Calculated properties

Calculations on pseudomorphic platinum on aluminum (110) with DFT-PBEsol (remark: the same calculation in r2SCAN+rVV10 missed its lab check on wetting; the first layer mixes with or tears the substrate; includes a change of the substrate itself) yield a formation energy per atom of monolayer 1 relative to the unstrained bulk metal (negative = wetting) of -2.03 eV and a first-monolayer wetting energy per unit area relative to the bulk metal (negative = wetting) of -2.85 J/m².
Calculations on pseudomorphic nickel on copper (111) with rev-vdW-DF2 (remark: the same calculation in r2SCAN+rVV10 missed its lab check on wetting) yield a formation energy per atom of monolayer 1 relative to the unstrained bulk metal (negative = wetting) of 0.26 eV, an energy per atom to add ML 2, referenced to strain-free bulk metal of 0.05 eV, an energy per atom to add ML 3, referenced to strain-free bulk metal of 0.01 eV, a first-monolayer wetting energy per unit area relative to the bulk metal (negative = wetting) of 0.74 J/m² and an E_buried − E_overlayer per film atom, for the first monolayer under the top substrate layer of -0.21 eV.